We ran r²SCAN on VSbO5 (space group Cc) and found that its density is 4.34 g/cm³, its energy above competing phases is 204 meV/atom and its cohesive energy is 4.84 eV/atom.